Calculated properties

Crystal; Space group; System; Functional; Remark; Result
Na7BiMg2HgTeO12; P2; temperature: 300; DFT-HSE06; -; "lattice thermal conductivity in its best direction at 300 K by the Boltzmann equation in HSE06 2.43 W/(m K); mean lattice thermal conductivity with one isotope of each element at 300 K by the Boltzmann equation in HSE06 2.09 W/(m K); share of the heat-carrying phonons' scattering that is by four-phonon collisions at 300 K by the Boltzmann equation in HSE06 8.7 %; free path beyond which half of the heat is carried at 300 K by the Boltzmann equation in HSE06 21.5 nm; lattice thermal conductivity along a at 300 K by the Boltzmann equation in HSE06 2.42 W/(m K); lattice thermal conductivity along b at 300 K by the Boltzmann equation in HSE06 2.08 W/(m K)"
Ag2GeO3 (silver metagermanate); P212121; temperature: 300; DFT-HSE06; -; "lattice thermal conductivity in its best direction at 300 K by the Boltzmann equation in HSE06 1.40 W/(m K); mean lattice thermal conductivity with one isotope of each element at 300 K by the Boltzmann equation in HSE06 1.18 W/(m K); share of the heat-carrying phonons' scattering that is by four-phonon collisions at 300 K by the Boltzmann equation in HSE06 14.7 %; free path beyond which half of the heat is carried at 300 K by the Boltzmann equation in HSE06 8.3 nm; lattice thermal conductivity along a at 300 K by the Boltzmann equation in HSE06 1.40 W/(m K); lattice thermal conductivity along b at 300 K by the Boltzmann equation in HSE06 0.89 W/(m K)"
Na4NiPtO4; Pmmm; temperature: 300; DFT-HSE06; -; "lattice thermal conductivity in its best direction at 300 K by the Boltzmann equation in HSE06 36.33 W/(m K); mean lattice thermal conductivity with one isotope of each element at 300 K by the Boltzmann equation in HSE06 16.06 W/(m K); share of the heat-carrying phonons' scattering that is by four-phonon collisions at 300 K by the Boltzmann equation in HSE06 11.7 %; free path beyond which half of the heat is carried at 300 K by the Boltzmann equation in HSE06 37.5 nm; lattice thermal conductivity along a at 300 K by the Boltzmann equation in HSE06 7.50 W/(m K); lattice thermal conductivity along b at 300 K by the Boltzmann equation in HSE06 36.33 W/(m K)"
GaAlN2; P3m1; temperature: 300; DFT-HSE06; -; "lattice thermal conductivity in its best direction at 300 K by the Boltzmann equation in HSE06 217.24 W/(m K); mean lattice thermal conductivity with one isotope of each element at 300 K by the Boltzmann equation in HSE06 205.21 W/(m K); share of the heat-carrying phonons' scattering that is by four-phonon collisions at 300 K by the Boltzmann equation in HSE06 2.5 %; free path beyond which half of the heat is carried at 300 K by the Boltzmann equation in HSE06 554.1 nm; lattice thermal conductivity along a at 300 K by the Boltzmann equation in HSE06 217.24 W/(m K); lattice thermal conductivity along b at 300 K by the Boltzmann equation in HSE06 217.24 W/(m K)"
AlSiCN; R3m; temperature: 300, grain: 20; DFT-HSE06; -; "lattice thermal conductivity in its best direction at 300 K by the Boltzmann equation in HSE06 282.59 W/(m K); mean lattice thermal conductivity with one isotope of each element at 300 K by the Boltzmann equation in HSE06 274.15 W/(m K); share of the heat-carrying phonons' scattering that is by four-phonon collisions at 300 K by the Boltzmann equation in HSE06 1.5 %; free path beyond which half of the heat is carried at 300 K by the Boltzmann equation in HSE06 240.9 nm; lattice thermal conductivity along a at 300 K by the Boltzmann equation in HSE06 282.59 W/(m K); lattice thermal conductivity along b at 300 K by the Boltzmann equation in HSE06 282.59 W/(m K)"
BS; C2/m; temperature: 300; HSE06+D3; -; "lattice thermal conductivity in its best direction at 300 K by the Boltzmann equation in HSE06 245.60 W/(m K); mean lattice thermal conductivity with one isotope of each element at 300 K by the Boltzmann equation in HSE06 131.33 W/(m K); share of the heat-carrying phonons' scattering that is by four-phonon collisions at 300 K by the Boltzmann equation in HSE06 1.6 %; free path beyond which half of the heat is carried at 300 K by the Boltzmann equation in HSE06 237.9 nm; lattice thermal conductivity along a at 300 K by the Boltzmann equation in HSE06 31.58 W/(m K); lattice thermal conductivity along b at 300 K by the Boltzmann equation in HSE06 245.60 W/(m K)"
BaSnIr2O6; P63/m; temperature: 300; DFT-HSE06; -; "lattice thermal conductivity in its best direction at 300 K by the Boltzmann equation in HSE06 23.87 W/(m K); mean lattice thermal conductivity with one isotope of each element at 300 K by the Boltzmann equation in HSE06 18.02 W/(m K); share of the heat-carrying phonons' scattering that is by four-phonon collisions at 300 K by the Boltzmann equation in HSE06 3.8 %; free path beyond which half of the heat is carried at 300 K by the Boltzmann equation in HSE06 58.6 nm; lattice thermal conductivity along a at 300 K by the Boltzmann equation in HSE06 23.87 W/(m K); lattice thermal conductivity along b at 300 K by the Boltzmann equation in HSE06 23.87 W/(m K)"
Cu2CdPtO4; Cmmm; temperature: 300; DFT-HSE06; without scattering by spins, k-mesh untested; "lattice thermal conductivity in its best direction at 300 K by the Boltzmann equation in HSE06 27.73 W/(m K); mean lattice thermal conductivity with one isotope of each element at 300 K by the Boltzmann equation in HSE06 23.47 W/(m K); lattice thermal conductivity along a at 300 K by the Boltzmann equation in HSE06 27.73 W/(m K); lattice thermal conductivity along b at 300 K by the Boltzmann equation in HSE06 24.37 W/(m K); lattice thermal conductivity along c at 300 K by the Boltzmann equation in HSE06 16.77 W/(m K)"